Calculated properties

Within HSE06 on r2SCAN geometries, an In atom (neighbours O at 2.08, 2.14, 2.15, 2.16, 2.19 and 2.54 Å; nearest metal In at 3.07 Å; 5.44 Å from the defect) at an O vacancy (charge +1; the missing O was bonded to 4 In; nearest metals In at 2.0 Å, In at 2.3 Å, In at 2.4 Å, In at 2.8 Å and Zn at 3.7 Å) in non-crystalline In-Zn oxide of metal composition In:Zn = 2:1 (remark: a learned potential made the glass; the structure isn't a minimum in HSE06; it may ionize in a larger cell; this form is never the stable one in HSE06) is found to have a net s spin on the atom (in its PAW sphere) of 0.002 electrons, a net p spin on the atom (in its PAW sphere) of 0.001 electrons and a net d spin on the atom (in its PAW sphere) of 0.001 electrons. Within transition-state theory on optB88-vdW//r2SCAN+rVV10, the reaction [C2H3O2]* + Mo(cht)(CO)3 → [C2H3O2]Mo(cht)(CO)2* + CO (Mo(cht)(CO)3 = tricarbonyl(cycloheptatriene)molybdenum) at a full inhibitor layer of acetic acid (bound by AcOH + OH* → C2H3O2* + H2O; 3.4 per nm²) on amorphous SiO2 with 4.1 OH per nm² (1.45 nm² cell, gas at 10 Pa) (remark: not checked against measurements; an unconfirmed saddle; one patch of a glass that a learned potential made; the slab has a lower form; with estimated vibrations) is found to have a Arrhenius activation energy of the reaction from the adsorbed state (250 °C) of 1.52 eV, a log10 of the rate constant of the reaction from the adsorbed state in s⁻¹ (250 °C) of -1.5, a log10 of the reverse rate constant in s⁻¹ (250 °C) of 7.9 and a log10 of the reaction probability per collision (250 °C) of -11.3. Cl on O's site in amorphous In-Ga oxide (In:Ga = 1:2) (at an O site originally bonded to Ga at 1.83 Å, In at 2.06 Å, In at 2.15 Å) was studied in HISS (remark: a learned potential made the glass; not checked against measurements; one site in one model), where its transition level below conduction band (+1/-1) equals 0.04 eV. Within rev-vdW-DF2, NH3 adsorbed on the Mo (111) facet is found to have a zero-point energy change on adsorption of 0.09 eV, a net Bader charge on the adsorbate of 0.04 e, a work function change on adsorption (one adsorbate per 1.2 nm²) of -0.63 eV and a highest harmonic wavenumber of the adsorbate of 3438 cm-1. the gas-phase silylation Ir(acac)(cod) + SiH4 → Ir(SiH3)(cod) + Hacac (Hacac: acetylacetone (enol), acac: acetylacetonate, cod: 1,5-cyclooctadiene) was studied in ωB97X-D3(BJ), where its transition-state entropy at 298 K and 1 bar (relative to the separated reactants, singlet path, step 1 of 2) equals -147.3 J/(mol K) and its zero-point contribution to the transition-state enthalpy (relative to the separated reactants, singlet path, step 1 of 2) equals 6.8 kJ/mol. Within r2SCAN, N_i in AlN (charge -3, atom: Al with 5 N at 1.85 to 2.05 Å, 2.0 Å from the defect) is found to have a Bader charge of Al (ground state) of 2.42 e and a change in the Bader charge of Al (from the perfect crystal) of 0.02 e. an isolated pair of neutral Ge and Tl atoms (lowest electronic state found, spin-unrestricted) was studied in scalar-relativistic r2SCAN, where its net number of unpaired spins (0.4 Å apart) equals 1, its net number of unpaired spins (0.45 Å apart) equals 1, its net number of unpaired spins (0.5 Å apart) equals 1, its net number of unpaired spins (0.6 Å apart) equals 1, its net number of unpaired spins (0.7 Å apart) equals 1 and its net number of unpaired spins (0.8 Å apart) equals 1. Within ωB97M-V/SMD//B3LYP-D4, the aqueous cleavage of the Si-O bond of Si(SiH3)3-OH (a cluster model of silicon) by HF2⁻ (3 further explicit waters, etchant at 1 mol/L, associative path) (remark: this method missed its lab check) is found to have a gas-phase electronic part of the Gibbs energy barrier at 25 °C of -92.7 kJ/mol, a continuum solvation part of the Gibbs energy barrier at 25 °C of 79.4 kJ/mol, a zero-point part of the Gibbs energy barrier at 25 °C of 9.9 kJ/mol, a thermal enthalpy part of the Gibbs energy barrier at 25 °C of -1.6 kJ/mol and an entropic (-TΔS) part of the Gibbs energy barrier at 25 °C of 57.9 kJ/mol. A P_Si-O_N pair in β-Si3N4 (charge -1, spin 1/2, on the N site with 3 Si at a mean 1.73 Å, about C1 symmetry, nucleus: Si with 4 N at 1.73 to 1.75 Å, 2.88 Å from the atom with the most spin) was studied in PBEsol on HSE06 geometries (remark: this charge is never the stable one), where its net spin on the atom (in its Voronoi cell) equals 0.019 electrons. the gas-phase reaction Hf(CH3O)(MeCp)2(CH3) + HOSiH2OSiH2OH → Hf(OSiH2OSiH2OH)(CH3O)(MeCp)2 + CH4 (second reactant: a molecular model of a pair of neighbouring silanols; surface modeled: silica) was studied in ωB97X-D3(BJ), where its reaction entropy at 298 K and 1 bar equals -72.5 J/(mol K) and its zero-point contribution to the reaction enthalpy equals 3.5 kJ/mol. Within LAK on r2SCAN geometries, an O atom (bonded to 3 In; 2.76 Å from the defect) at an O vacancy holding one H (charge -1; as H on metal; the missing O was bonded to 2 In and 2 Zn; nearest metals Zn at 1.8 Å, In at 2.1 Å, Zn at 2.1 Å, In at 2.4 Å and Ga at 3.3 Å) in amorphous InGaZnO4 (cooled at 270 K/ps) (remark: such values missed their lab check; a learned potential made the glass; it may ionize in a larger cell; metals trap two of the electrons, and in HSE06 such forms are almost never as stable as charge +1) is found to have a quadrupole coupling C_Q of ¹⁷O of 5.69 MHz. Within B3LYP-D4/C-PCM, the second transition state for cleavage of the Si–O bond in the SiO2 cluster model SiF3-OSiH3 by H2PO4⁻ in water (3 further explicit waters, etchant at 1 mol/L, associative path; at this point: Si-O forms) is found to have a Si-O distance (bond to the leaving group) of 1.644 Å, a magnitude of the imaginary frequency of 76 cm-1, a Si-O distance (forming bond) of 2.932 Å and an angle between the forming bond and the bond to the leaving group of 178 degrees. dissociative electron attachment to gas-phase Sn(NH2)3 forming NH2⁻ and Sn(NH2)2 was studied in B2GP-PLYP-D3(BJ)//ωB97X-D3(BJ) (remark: not checked against measurements), where its thermochemical threshold energy at 0 K equals 0.51 eV. orthorhombic Pca2₁ ZrO2 ((011) film at +3% biaxial strain, single domain, axis 1 the long one and 3 along the polarization as counted from fluorite) was studied in PBEsol (remark: not checked against measurements), where its elastic constant C44 equals 75 GPa, its elastic constant C55 equals 51 GPa and its elastic constant C66 equals 95 GPa. Within binary-encounter-Bethe (BEB) theory on Hartree-Fock orbitals with an ωB97M-V threshold, gaseous P(SiH3)3 (name: tris(silyl)phosphine) (remark: not checked against measurements) is found to have an electron-impact ionization rate coefficient (Maxwellian electrons, kT = 2 eV) of 4.9e-16 m³/s, an electron-impact ionization rate coefficient (Maxwellian electrons, kT = 3 eV) of 4e-15 m³/s, an electron-impact ionization rate coefficient (Maxwellian electrons, kT = 5 eV) of 2.6e-14 m³/s and an electron-impact ionization rate coefficient (Maxwellian electrons, kT = 10 eV) of 1.3e-13 m³/s. Within r2SCAN with semicore states, a Zn atom (bonded to 4 O at 1.90 to 2.08 Å) in non-crystalline Ga-Zn oxide of metal composition Ga:Zn = 2:1 (defect-free, quenched sample 1) (remark: such values missed their lab check; a learned potential made the glass) is found to have a quadrupole coupling C_Q of ⁶⁷Zn of -16.7 MHz. the aqueous reaction HF + Si(OH)3(N(SiH3)2) → SiF(OH)3 + SiH3(NHSiH3) (undissociated molecules at 1 mol/L in pure water, no explicit solvent) was studied in ωB97M-V/SMD//B3LYP-D4 (remark: checked against only a few measurements; the continuum hydrates HF too weakly), where its Gibbs energy of reaction at 25 °C equals -73.8 kJ/mol and its electronic energy of reaction equals -60.0 kJ/mol. Mg solute in WSi2 [I4/mmm, tetragonal] (rich limits set by the pure elements or spontaneous vacancies, ignoring other compounds) was studied in PBEsol on r2SCAN geometries (remark: not checked against measurements; may not be converged with the cell's size; this route is in doubt), where its equilibrium activation energy of diffusion as an interstitial, from its most stable site (W-rich) equals 8.59 eV and its equilibrium activation energy of diffusion as an interstitial, from its most stable site (Si-rich) equals 7.92 eV. Within LAK, BaGa2H2 [P-3m1] (r2SCAN structure) (remark: its Fermi surface is small, so slight doping could change this greatly) is found to have a mean Fermi velocity of 5.04 ×10⁵ m/s. A C atom (bonded to O and 3 C; one of 3 alike) of gaseous tris(tert-butoxo)bismuth (Bi(OtBu)3) (isolated molecule) was studied in RPBE ΔSCF on r2SCAN+rVV10 geometries (remark: its lab check passed, but lacked some of these elements), where its core-level C 1s binding energy (from the vacuum level, calibrated to one measured line) equals 291.53 eV and its core-level C 1s binding-energy shift (relative to C bonded to 4 H in gaseous CH4) equals 0.69 eV. Within rev-vdW-DF2, the H adatom on the Al-terminated Al3Ta(110) surface (1.4 H atoms/nm², most stable site) is found to have a largest displacement of a host atom of 0.09 Å and a strain energy of the host lattice of 0.06 eV. the gas-phase dissociation MoCl5(NMe3)⁻ → MoCl4(NMe3)⁻ + Cl was studied in ωB97M-V//ωB97X-D3(BJ) (remark: not checked against measurements; far from the other functionals), where its dissociation energy at 0 K equals 2.84 eV. B2 ScPd (averaged over orientations, single crystal with fully diffuse surfaces) was studied in RPBE + a Boltzmann size-effect model (remark: not checked against measurements; its bulk resistivity comes from a calculation that missed its lab check; the phonons aren't converged), where its square-wire resistivity at 295 K (5 nm wide) equals 27.1 μΩ cm, its square-wire resistivity at 295 K (10 nm wide) equals 18.4 μΩ cm, its square-wire resistivity at 295 K (20 nm wide) equals 14.2 μΩ cm and its square-wire resistivity at 295 K (50 nm wide) equals 11.8 μΩ cm. An Al atom (bonded to 4 O at 1.73 to 1.78 Å; 4.8 Å from the defect's centre; 0.9 Å into the amorphous Al2O3 from the interface) at interstitial H (charge -1; 0.5 Å into the amorphous Al2O3 from the interface) in a stack of amorphous Al2O3 on amorphous SiO2 was studied in PBEsol ΔSCF on HSE06 geometries (remark: atoms' shifts narrowly missed their lab check; one small model of the interface; includes a wider rearrangement of the stack; the frozen core made Al's shifts 12% off in test molecules), where its final-state (screening) part of the Al 2p shift (relative to the same atom without the defect) equals -0.01 eV.